Simulation summary

1. CoNi3 (#139), cell parameters taken from PtNi3: r2SCAN bulk modulus 101 GPa
2. GeSi5 (#155): PET-OMat-S (machine-learned potential) bulk modulus 79 GPa
3. AgIn5 (#140): PBEsol bulk modulus 51 GPa
4. CrCo2 (#63): PET-OMat-S (machine-learned potential) bulk modulus 215 GPa
5. TiMoInC (P63mc): PBEsol bulk modulus 167 GPa
6. Pt3Cu4 (#160): PET-OMAD-S (machine-learned potential) bulk modulus 199 GPa
7. VCo2Pb (#225): PET-OMat-S (machine-learned potential) bulk modulus 143 GPa
8. Zr6AgSn (Pm-3): PET-OMAD-S (machine-learned potential) bulk modulus 100 GPa
9. ZrSiO4 (I41/amd): HSE06 bulk modulus 229 GPa; vs lab value: bulk modulus 234 GPa (zircon, single crystal, 298 K, assumed K' of 4; data considered anomalous, high-pressure X-ray diffraction)
10. ordered Ba0.75Sr0.25Po (#221): PBEsol bulk modulus 29 GPa
11. Cs3Rb3Bi2 (P3m1): PET-OMAD-S (machine-learned potential) bulk modulus 9 GPa
12. CsNa2VO4 (#121): PET-MAD-S 1.6 (machine-learned potential) bulk modulus 46 GPa
13. HfZrTi6Ge4 (#38): PBEsol bulk modulus 136 GPa
14. BaZn2O3 (#71): PBEsol bulk modulus 126 GPa
15. Pd2SnSb (#38): PET-OMat-S (machine-learned potential) bulk modulus 98 GPa
16. ZnScAlTe4 (#82): PET-OMAD-S (machine-learned potential) bulk modulus 25 GPa
17. Au5BiS4 (#2): PET-OMat-S (machine-learned potential) bulk modulus 40 GPa
18. CaZnSn4 (Immm): PET-OMat-S (machine-learned potential) bulk modulus 40 GPa
19. Sc3Pd2Cu (#164): r2SCAN bulk modulus 112 GPa
20. AgHg2AlSe2S2 (P1): PET-OMAD-S (machine-learned potential) bulk modulus 57 GPa
21. ScGa (#62): r2SCAN bulk modulus 85 GPa
22. Ni2Au3CuSn6 (P-31m): MACE-MPA-0 (machine-learned potential) bulk modulus 82 GPa
23. Mg3Be3Se5Te (#156): PET-OMat-S+D3(BJ) (machine-learned potential) bulk modulus 57 GPa
24. TiPtGe (#11), cell parameters taken from VPtGe: PBEsol bulk modulus 231 GPa
25. Cs2MgCoAg2S4 (C222): SevenNet-0+D3(BJ) (machine-learned potential) bulk modulus 23 GPa
26. Pt2CuAl4 (#139), cell parameters taken from Co2CuAl4: PBEsol bulk modulus 211 GPa
27. La4Al3 (#148): PBEsol bulk modulus 50 GPa
28. GaAl2Bi3 (P3m1): PET-OMat-S (machine-learned potential) bulk modulus 37 GPa
29. ordered GaP0.25As0.75 (#38): r2SCAN bulk modulus 76 GPa
30. MoFe2Ni5 (#139): PBEsol (remark: doubtful) bulk modulus 229 GPa
31. FeCo2Pd (P4/mmm): EAM (force field) bulk modulus 166 GPa
32. Bi3O4Br (P4/mmm): MACE-MPA-0 (machine-learned potential) bulk modulus 72 GPa